DFT results

Formula; Case; Method; Remark; Bader charge on Te at the site of attack [e]; q_Bader(leaving O) [e]
TeO₂ with an amorphous structure; reaction Te-O + HF → Te-F + H-O of one molecule with one Te-O bond, before the molecule approaches to attack Te with 4 O neighbours, at one 1.89 Å bond chosen for a low-lying transition state, the departing O joined to 2 Te at 107° to the bond; r2SCAN+rVV10; a learned potential made the glass; 2.33; -1.14